1. InGaZnO4 (R3m) with Sb on 4% of the Zn sites (4.9×10²⁰ cm⁻³), crystal with Ga and Zn in separate layers, periodic array of neutral dopants, at the undoped r2SCAN lattice, site symmetry m, no spin-orbit coupling: r2SCAN meta-GGA (remark: the same calculation in HSE06 missed its lab check) calculated Δ(E_C − E_V) of the pristine host with the same density n of jellium-compensated electrons -0.001 eV, increase in the absorption threshold energy on adding the same number of electrons to the undoped host in jellium 0.795 eV, optical effective mass m*_opt of the dopant-free host with as many extra electrons and a uniform neutralizing background 0.354 m₀, unscreened Drude plasma energy with the dopants replaced by jellium at the same free-electron density 1.38 eV
2. InGaZnO4 (R3m) with B on 11.1% of the Zn sites (1.4×10²¹ cm⁻³), crystal with Ga and Zn in separate layers, periodic array of neutral dopants, at the undoped r2SCAN lattice, site symmetry m, no spin-orbit coupling: LAK on r2SCAN geometries (remark: the same calculation in HSE06 missed its lab check; another form is close in energy, and other methods may prefer it) calculated Δ(E_C − E_V) of the pristine host with the same density n of jellium-compensated electrons 0.017 eV, increase in the absorption threshold energy on adding the same number of electrons to the undoped host in jellium 1.343 eV, optical effective mass m*_opt of the dopant-free host with as many extra electrons and a uniform neutralizing background 0.465 m₀, unscreened Drude plasma energy with the dopants replaced by jellium at the same free-electron density 2.01 eV